* chlorine substituting for oxygen in amorphous InGaZnO₄, at an O site originally bonded to Ga at 1.86 Å, Zn at 1.97 Å, In at 2.21 Å: HSE06 (relaxed in HSE06) (remark: a learned potential made the glass; not checked against measurements; one site in one model; includes a lasting rearrangement of the glass) (+1/-1) defect level below the bottom of the conduction band -0.64 eV
* V_O in amorphous Ga-Zn-O (Ga:Zn = 1:1 at. ratio), 162-atom sample no. 7: HSE06 (remark: a learned potential made the glass; not checked against measurements; the RPA puts such levels lower in energy) energy of the conduction band minimum relative to the (+2/0) transition level, between each charge state's most favourable site 0.12 eV
* H interstitial in amorphous In-Ga-Zn-O (In:Ga:Zn = 5:1:3), 168-atom sample no. 4: r2SCAN (remark: a learned potential made the glass; not checked against measurements; the RPA puts such levels lower in energy) E_CBM − ε(+1/-1) for the lowest-energy site at each q (hydride only at q = -1) -1.32 eV
* V_O in a-In-Ga-Zn-O (In:Ga:Zn = 1:2:1), 171-atom sample no. 1: HSE06 (remark: a learned potential made the glass; not checked against measurements; the RPA puts such levels lower in energy) energy of the conduction band minimum relative to the (+2/0) transition level, between each charge state's most favourable site -0.16 eV
* O interstitial in amorphous In-Ga-Zn-O (In:Ga:Zn = 2:1:1), at a site where it rests at charge 0 as a peroxide ion, with O bonded to In at 2.25 Å, In at 2.38 Å, In at 2.43 Å, and O bonded to In at 2.27 Å, Ga at 2.34 Å, In at 2.47 Å: r2SCAN (remark: a learned potential made the glass; not checked against measurements, and a related check on crystals missed; a single hole may be bound too weakly; one site in one model; includes a lasting rearrangement of the glass) (0/-1) defect level below the bottom of the conduction band 0.38 eV, (-1/-2) defect level below the bottom of the conduction band 0.72 eV, (0/-1) defect level above the top of the valence band 0.88 eV, (-1/-2) defect level above the top of the valence band 0.54 eV
* peroxide O-O dimer (self-trapped holes, defect charge +2) in amorphous In-Ga-O (1:5 In:Ga), on atoms within a few Å of an O site at the top of the valence band, originally bonded to Ga at 1.77 Å, Ga at 1.79 Å: r2SCAN (remark: a learned potential made the glass; not checked against measurements, and a related check on crystals missed; a single hole may be bound too weakly; one site in one model; the holes would rather be in the valence band) (+2/+1) defect level below the bottom of the conduction band 2.13 eV, (+2/+1) defect level above the top of the valence band -0.12 eV
* interstitial molecular O₂ in amorphous In-Ga-Zn-O with In:Ga:Zn of 4:2:3, at a site beside a void where it rests at charge 0 as a triplet O2 molecule, with O bonded to Zn at 2.35 Å, and O bonded to Zn at 2.41 Å: DD-PBE0 (remark: a learned potential made the glass; not checked against measurements, and a related check on crystals missed; one site in one model) (0/-2) defect level below the bottom of the conduction band 0.48 eV, (0/-1) defect level below the bottom of the conduction band 0.83 eV, (-1/-2) defect level below the bottom of the conduction band 0.12 eV
* O_i defect in amorphous In-Zn oxide, cation ratio In:Zn = 1:1, at a site where it rests at charge 0 as a peroxide ion, with O bonded to Zn at 1.97 Å, In at 2.33 Å, In at 2.40 Å, and O bonded to In at 2.17 Å, Zn at 2.35 Å, In at 2.38 Å: HSE06 (relaxed in HSE06) (remark: a learned potential made the glass; not checked against measurements, and a related check on crystals missed; one site in one model) (0/-1) defect level below the bottom of the conduction band 0.15 eV, (-1/-2) defect level below the bottom of the conduction band 0.81 eV, (0/-2) defect level above the top of the valence band 1.53 eV, (0/-1) defect level above the top of the valence band 1.86 eV, (-1/-2) defect level above the top of the valence band 1.19 eV
* O interstitial in amorphous In-Ga-Zn-O (In:Ga:Zn = 10:1:1), at a site where it rests at charge 0 as a peroxide ion, with O bonded to Ga at 1.87 Å, In at 2.24 Å, and O bonded to In at 2.21 Å, In at 2.30 Å: DD-PBE0 (remark: a learned potential made the glass; not checked against measurements, and a related check on crystals missed; one site in one model) (0/-2) defect level below the bottom of the conduction band 0.60 eV, (0/-2) defect level above the top of the valence band 2.16 eV
* F_O defect in a-In-Ga-Zn-O with a cation ratio of In:Ga:Zn = 1:3:2, at an O site originally bonded to Ga at 1.82 Å, Zn at 1.99 Å, Zn at 2.00 Å, Zn at 2.02 Å: DD-PBE0 (remark: a learned potential made the glass; not checked against measurements; one site in one model) (+1/-1) defect level below the bottom of the conduction band 0.05 eV
* interstitial O in amorphous In-Ga-Zn oxide (In:Ga:Zn = 2:3:1), mean over sites: DD-PBE0 (remark: a learned potential made the glass; not checked against measurements, and a related check on crystals missed) (0/-2) defect level below the bottom of the conduction band 1.54 eV, (0/-2) defect level above the top of the valence band 2.15 eV
* H interstitial in amorphous In-Ga-Zn-O (In:Ga:Zn = 3:2:1), 174-atom sample no. 7: HISS (remark: a learned potential made the glass; not checked against measurements) E_CBM − ε(+1/-1) for the lowest-energy site at each q (hydride only at q = -1) -0.73 eV, energy of the conduction band minimum relative to the (+1/-1) transition level, between each charge state's most favourable site -0.28 eV